Calculated properties

[PBEsol] ErTi2Ga4 (space group I4/mmm), +1% biaxial strain in the (001) plane: largest local spin magnetic moment μ_spin = 2.535 Bohr magnetons